DFT results

compound & space group & system & method & r$_{min}$(Er–P), charge state q = 0 [Å] & off-center distance of the Er dopant, charge state 0 [Å] \\
\hline
zinc-blende GaP & F-43m & Er on Ga's site & DFT-HSE06 & 2.57 & 0.20 \\